{"compound": "H-terminated Si(110) (one H per top-layer Si atom)", "system": "surface Si atom (bonded to H and 2 Si, and to O of the adsorbate; 0.2 Å above the adsorbate-free surface's top heavy atom; one of 2 alike) beside reacted N2O (split into N2 (with no bond to the surface) and O (on Si)), θ = 0.80 nm⁻²", "method": "r²SCAN on r²SCAN+rVV10 geometries", "remark": "other products may be lower", "Si Bader charge (ground state) [e]": 1.47, "net Bader charge of the core-ionized silicon atom, core-hole charge included [e]": 0.46}